First-principles data

MoCr10C3 (Fm-3m)
functional: r2SCAN
formation energy per atom: 0.10 eV/atom

monoclinic NaZn2InCl6 (C2/c, #15)
functional: r2SCAN+rVV10
formation energy per atom: -1.45 eV/atom